First-principles data

Formula	Symmetry	System	Method	Result	experiment
TlAuS2	#127	start: r²SCAN	GW (G0W0@r²SCAN)	theoretical band gap 1.0 eV	-
YSi	#62	-	r2SCAN meta-GGA	energy of formation -0.9 eV/atom	YSi (Cmcm): formation enthalpy -135 kJ/mol (298 K)